First-principles data

intermetallic Ti$_2$CrGa$_2$ [P4/mbm, #127] was studied in TM, where its total magnetic moment per atom equals 0.29 Bohr magnetons per atom.
A sheet of FeNiTe [P-3m1] (1 layer) was studied in HSE06+D3(BJ), where its total magnetic moment per atom equals 1.23 Bohr magnetons per atom.
Within vdW-DF2, a (001)-oriented surface of cesium vanadium fluoride (Cs$_2$VF$_4$) [I4/mmm, #139] (film 21.9 angstroms in thickness) (remark: not the ground state; doubtful: the k-mesh, or the interpolation on it, may be too coarse) is found to have a total magnetic moment per atom of 0.43 Bohr magnetons per atom.
the intermetallic MnFe$_2$Ni (11$\bar{2}$0) surface [P3m1, #156] (film 7.3 angstroms in thickness) was studied in r2SCAN, where its total magnetic moment per atom equals 2.63 Bohr magnetons per atom.
intermetallic V$_3$CrFe$_{10}$ [Amm2, #38] was studied in PBEsol, where its total magnetic moment per atom equals 1.33 Bohr magnetons per atom.
intermetallic MnCo$_2$Ni [P4/mmm, #123] was studied in PBEsol, where its total magnetic moment per atom equals 0.91 Bohr magnetons per atom.
The (110) surface of MnNiSn [F-43m] (6.1 Å film) was studied in PBEsol, where its total magnetic moment per atom equals 1.38 Bohr magnetons per atom.
Within LDA+U, a (111) film of Cs2MnBr6 (about 12 Å thick (on the ordered crystal's own axes)) is found to have a total magnetic moment per atom of 0.33 Bohr magnetons per atom.
Within r2SCAN, the intermetallic MnPd$_2$Ga (100) surface [I4/mmm, #139] (film 7.9 angstroms in thickness) is found to have a total magnetic moment per atom of 1.17 Bohr magnetons per atom.
A (11$\bar{2}$0)-oriented surface of tantalum chromium gallium carbide (TaCrGaC) [P$\bar{3}$m1, #164] (film 6.0 angstroms in thickness) was studied in r2SCAN+rVV10, where its total magnetic moment per atom equals 0.53 Bohr magnetons per atom.
Within PBEsol, the (110) surface of FeCoPt4Ni4 [P4mm] (3.8 Å film) is found to have a total magnetic moment per atom of 0.97 Bohr magnetons per atom.
The (001) surface of Mn3P [Cmcm] (8.6 Å film) was studied in r2SCAN+rVV10 (remark: not the ground state), where its total magnetic moment per atom equals 2.65 Bohr magnetons per atom.
the intermetallic GdOs$_2$ (10$\bar{1}$0) surface [P6$_3$/mmc, #194] (film 13.7 angstroms in thickness) was studied in PBEsol, where its total magnetic moment per atom equals 2.30 Bohr magnetons per atom.
A (010)-oriented surface of chromium oxide (Cr$_2$O$_3$) [Immm, #71] (film 5.8 angstroms in thickness) was studied in HSE06 (remark: not the ground state), where its total magnetic moment per atom equals 1.20 Bohr magnetons per atom.
Within HSE06, the (110) surface of K2MnHgCl6 [P-1] (3.6 Å film) (remark: not the ground state) is found to have a total magnetic moment per atom of 0.50 Bohr magnetons per atom.
intermetallic Ti$_3$Mo$_2$Co [P4/mmm, #123] was studied in PBEsol, where its total magnetic moment per atom equals 0.04 Bohr magnetons per atom.
intermetallic Mn$_3$Fe$_6$Co$_2$Ni$_4$ [P$\bar{1}$, #2] was studied in r2SCAN, where its total magnetic moment per atom equals 2.23 Bohr magnetons per atom.
Within PBEsol, vanadium platinum silicide (VPt$_2$Si$_3$) [P$\bar{4}$m2, #115] is found to have a total magnetic moment per atom of 0.12 Bohr magnetons per atom.
Within r2SCAN, the (001) surface of Na2IrO4 [C2/m] (10.4 Å film) is found to have a total magnetic moment per atom of 0.14 Bohr magnetons per atom.
Within r2SCAN, the (11-20) surface of PtNiO2 [R-3m] (8.5 Å film) (remark: not the ground state) is found to have a total magnetic moment per atom of 0.21 Bohr magnetons per atom.
lithium uranium nitride (Li$_2$UN$_2$) [P$\bar{3}$m1, #164] was studied in HSE06, where its total magnetic moment per atom equals 0.40 Bohr magnetons per atom.
Within PBEsol, a (010)-oriented surface of sodium lithium neptunium oxide (Na$_2$Li$_2$NpO$_5$) [Cm, #8] (film 4.5 angstroms in thickness) is found to have a total magnetic moment per atom of 0.10 Bohr magnetons per atom.
Within rMS-RPBEl, RbFeO$_6$I [P312, #149] is found to have a total magnetic moment per atom of 0.22 Bohr magnetons per atom.
intermetallic Co$_7$Cu [Imm2, #44] was studied in PBEsol, where its total magnetic moment per atom equals 1.40 Bohr magnetons per atom.
Within r2SCAN, the intermetallic Sc$_4$Ru$_3$Fe (100) surface [I4/mmm, #139] (film 8.9 angstroms in thickness) is found to have a total magnetic moment per atom of 0.46 Bohr magnetons per atom.
the intermetallic Fe$_3$Co$_2$Pt$_4$Ni (110) surface [Pmm2, #25] (film 8.6 angstroms in thickness) was studied in r2SCAN, where its total magnetic moment per atom equals 1.62 Bohr magnetons per atom.
Within PBEsol, the intermetallic CrIr$_5$ (10$\bar{1}$0) surface [P$\bar{6}$2m, #189] (film 8.1 angstroms in thickness) is found to have a total magnetic moment per atom of 0.14 Bohr magnetons per atom.
zirconium tungsten cobalt silicide (ZrWCoSi$_2$) [I$\bar{4}$m2, #119] was studied in BEEF-vdW, where its total magnetic moment per atom equals 0.25 Bohr magnetons per atom.
Within LDA, intermetallic Co$_5$Ga [C2/m, #12] is found to have a total magnetic moment per atom of 1.14 Bohr magnetons per atom.
Within PBEsol, intermetallic HfV$_3$Bi$_2$ [Cmcm, #63] is found to have a total magnetic moment per atom of 0.15 Bohr magnetons per atom.
Within HSE12, a (0001)-oriented surface of magnesium manganese fluoride (MgMn$_2$F$_6$) [R$\bar{3}$, #148] (film 10.1 angstroms in thickness) is found to have a total magnetic moment per atom of 1.11 Bohr magnetons per atom.
Within rVV10, a sheet of VSb$_3$Se$_8$ [R$\bar{3}$m, #166] (1-layer) is found to have a total magnetic moment per atom of 0.09 Bohr magnetons per atom.